Computed values

Task: estimate the GGA-PBE result for PbMgSe2 [P3m1] (remark: doubtful: it includes the strain energy of another functional's geometry).
Answer: E<sub>f</sub> -0.78 eV per atom

Q: What does PBE+U give for ilmenite-type ZnMnO<sub>3</sub>?
A: The E<sub>f</sub> is -1.81 eV per atom.

Task: estimate the GGA-PBEsol result for C15 CaIr2 [Fd-3m].
Answer: E<sub>f</sub> -0.41 eV per atom

Q: What does SevenNet-0 (machine-learned potential) give for NbAs [I4<sub>1</sub>md]?
A: The E<sub>f</sub> is -0.61 eV per atom.